DFT results

compound & space group & case & method & remark & result & lab value \\
\hline
TiCuAg3Al intermetallic & Amm2 & - & LAK & - & density of states within about 0.4 eV of the Fermi level 0.385 states/eV per atom & - \\
TiTaNbC3 (titanium tantalum niobium carbide) & P3m1 & - & HSE06 & - & density of states within about 0.4 eV of the Fermi level 0.254 states/eV per atom & - \\
CrGeO4 & I41md & - & r2SCAN & - & density of states within about 0.4 eV of the Fermi level 0.158 states/eV per atom; spin polarisation near the Fermi level 99.09 %; largest spin moment on one atom 1.899 μB & - \\
MnReAu2Ga4 intermetallic & C2/m & - & HSE06 & - & density of states within about 0.4 eV of the Fermi level 0.239 states/eV per atom; spin polarisation near the Fermi level 11.26 %; largest spin moment on one atom 3.977 μB & - \\
SnS (tin sulfide) & Amm2 & Cl substitutional on S (4-fold site), sublattice concentration 1/12 & optPBE-vdW & - & density of states within about 0.4 eV of the Fermi level 0.159 states/eV per atom & - \\
Ag5Se & P-62m & neutral Ag vacancy (next to 10 Ag and 2 Se), 36-atom cell & HSE12s & - & density of states within about 0.4 eV of the Fermi level 0.189 states/eV per atom & - \\
SrCaBi6 intermetallic & P4/mmm & Ge substitutional on Bi (next to 8 Bi and 4 Sr), sublattice concentration 1/24 & AM05 & doubtful & density of states within about 0.4 eV of the Fermi level 0.504 states/eV per atom & - \\
Mg3Ni8Sn & Cm & neutral Ni vacancy (site 3 of 4), 36-atom cell & PBEsol & - & density of states within about 0.4 eV of the Fermi level 0.978 states/eV per atom & - \\
SnHfNb2S8 (tin hafnium niobium sulfide) & P2/m & neutral S-site vacancy (next to 1 Hf and 2 Nb), simulation box of 24 atoms & HSE06+D3(BJ) & - & density of states within about 0.4 eV of the Fermi level 0.201 states/eV per atom & - \\
MnFeAs (manganese iron arsenide) & F-43m & - & PBEsol & - & density of states within about 0.4 eV of the Fermi level 0.714 states/eV per atom; spin polarisation near the Fermi level 94.64 %; largest spin moment on one atom 2.377 μB & MnFeAs (tetragonal, P4/nmm): ordered moment = 3.6 μB (for Mn, 290 K) \\
MgSc3Au2 intermetallic & Pmc21 & - & LAK & - & density of states within about 0.4 eV of the Fermi level 0.596 states/eV per atom & - \\
TiPo & P63/mmc & - & r2SCAN & - & density of states within about 0.4 eV of the Fermi level 0.949 states/eV per atom & - \\
MgCu5O8 (magnesium copper oxide) & I-4m2 & - & PBEsol & not the ground state & density of states within about 0.4 eV of the Fermi level 0.640 states/eV per atom; spin polarisation near the Fermi level 29.67 %; largest spin moment on one atom 0.735 μB & - \\
MgMnAu2 intermetallic & P4/mmm & Zn substitutional on Mg, sublattice concentration 1/8 & r2SCAN & - & density of states within about 0.4 eV of the Fermi level 0.339 states/eV per atom; spin polarisation near the Fermi level -20.51 %; net spin moment of the cell 35.28 μB; largest spin moment on one atom 4.312 μB & - \\
Mn3Co2Pt3Ni4 & P4mm & - & AM05 & - & density of states within about 0.4 eV of the Fermi level 1.311 states/eV per atom; spin polarisation near the Fermi level -8.44 %; largest spin moment on one atom 3.419 μB & - \\
Nb3Te4 (niobium telluride) & P63/m & Sn substitutional on Nb, sublattice concentration 1/12 & r2SCAN & - & density of states within about 0.4 eV of the Fermi level 0.432 states/eV per atom & - \\
ScIrCoIn & F-43m & - & HISS & - & density of states within about 0.4 eV of the Fermi level 0.203 states/eV per atom & - \\
Zr4C2PSe & P-6m2 & - & HSE06 & - & density of states within about 0.4 eV of the Fermi level 0.284 states/eV per atom & - \\
HfTi4Se8Te2 & P-3m1 & - & rVV10 & - & density of states within about 0.4 eV of the Fermi level 0.473 states/eV per atom & - \\
Zr3IrN (zirconium iridium nitride) & Cmcm & - & HSE03 & - & density of states within about 0.4 eV of the Fermi level 0.424 states/eV per atom & - \\
Ag5Cu2 & C2/m & neutral Ag interstitial, 35-atom cell & PBEsol & - & density of states within about 0.4 eV of the Fermi level 0.279 states/eV per atom & - \\
Ti3InN (titanium indium nitride) & C2/m & - & OFR2 & - & density of states within about 0.4 eV of the Fermi level 0.677 states/eV per atom & - \\
Hf2RuZn & P4/mmm & neutral Hf vacancy, 32-atom cell & GAM & - & density of states within about 0.4 eV of the Fermi level 0.514 states/eV per atom & - \\
B2 PdCu & Pm-3m & - & HSEsol & doubtful: the average over energy may be far from the value at the Fermi level itself, and can even change the other way & density of states within about 0.4 eV of the Fermi level 0.367 states/eV per atom & - \\